wurtzite GaN, Li–Li complex (Li_i–Li_Ga), charge 0, spin 1/2, about Cs symmetry, nucleus: Ga with 4 N at 1.94 to 1.95 Å, 4.37 Å from the atom with the most spin, mean of 2 alike by DD-PBE0 on HSE06 geometries -> quadrupole coupling eQVzz/h of ⁶⁹Ga 3.97 MHz, net spin on the atom (in its Voronoi cell) 0.001 electrons
beta-Ga2O3, Cl–Be complex (Cl_O–Be_Ga), charge +1, spin 1/2, on the Ga site with 4 O at a mean 1.84 Å and the O site with 3 Ga at a mean 1.91 Å, about C1 symmetry, nucleus: Ga with 6 O at 1.91 to 2.10 Å, 2.1 Å from the atom with the most spin by HSE06 hybrid DFT (remark: the sign means little, as η is near 1) -> quadrupole coupling eQVzz/h of ⁶⁹Ga 14.1 MHz, field-gradient asymmetry η 0.96